## AuCu2Sn (Ama2)
PW91 results
density of states within about 0.2 eV of the Fermi level: 0.277 states/eV per atom

## tetragonal rutile vanadium dioxide (100) surface, 9.2 Å film
DFT (PBE) results
density of states within about 0.2 eV of the Fermi level: 0.402 states/eV per atom
spin polarisation near the Fermi level: 97.93 %
largest spin moment on one atom: 1.371 μB